Simulation summary

* CHf2N (No. 123): r²SCAN (remark: doubtful: it includes the strain energy of another functional's geometry) mixing energy relative to HfN and HfC in the Fm-3m structure -76.18 meV atom⁻¹